Computed values

Crystal & System & Method & Remark & Result \\
\hline
free-standing (001) slab of polar orthorhombic (Pca21) ZrO$_{2}$ with 2 cation layers & polar axis ∥ c, adsorbate-free, P+ and P− faces refer to the as-cut slab & r2SCAN+rVV10 & not checked against measurements; the film left that phase as it relaxed, and what it became depends on the search & interlayer spacing between cation layers 1 and 2 (numbered from the positively polarized surface) 2.761 Å \\
a free-standing (111) film of 5 cation layers cut from polar orthorhombic (Pca21) HfO2 & polar axis c, at +3% biaxial strain, bare & r2SCAN+rVV10 & not checked against measurements & interlayer spacing between cation layers 1 and 2 (numbered from the positively polarized surface) 2.806 Å; interlayer spacing between cation layers 2 and 3 (numbered from the positively polarized surface) 2.872 Å; interlayer spacing between cation layers 3 and 4 (numbered from the positively polarized surface) 2.844 Å; interlayer spacing between cation layers 4 and 5 (numbered from the positively polarized surface) 2.812 Å \\
free-standing (011) slab of polar orthorhombic (Pca21) Hf$_{0.5}$Zr$_{0.5}$O$_{2}$ with 8 cation layers & polarization axis c, Hf/Zr/Hf/Zr plane sequence, bare slab, positive and negative faces refer to the as-cut polarization & r2SCAN+rVV10 & not checked against measurements; the film left that phase as it relaxed, and what it became depends on the search & interlayer spacing between cation layers 1 and 2 (numbered from the positively polarized surface) 1.130 Å; interlayer spacing between cation layers 2 and 3 (numbered from the positively polarized surface) 2.506 Å; interlayer spacing between cation layers 3 and 4 (numbered from the positively polarized surface) 1.271 Å; interlayer spacing between cation layers 4 and 5 (numbered from the positively polarized surface) 2.413 Å; interlayer spacing between cation layers 5 and 6 (numbered from the positively polarized surface) 1.271 Å; interlayer spacing between cation layers 6 and 7 (numbered from the positively polarized surface) 2.505 Å \\